Simulation summary

formula & case & theory & remark & half the slab's total excess 2D stress along the 7.17 Å lattice vector (tensile positive) [N/m] & excess stress per surface transverse to the 7.17 Å cell edge (positive values tensile) [N/m] & magnitude of the excess shear force per unit length per face along the 7.17 Å cell edge [N/m] \\
\hline
polar o-phase (Pca21) ZrO$_2$ (111) film with 5 layers of metal ions and vacuum on both sides & polar axis: c, cell: 1x2 (92 Å²), adsorbates: OH⁻ (positive face) and H⁺ (negative face), pairs per cell: 1 & r2SCAN+rVV10 & not checked against measurements; includes the effect of the field from its faces' net charge & 4.01 & 3.01 & 0.09 \\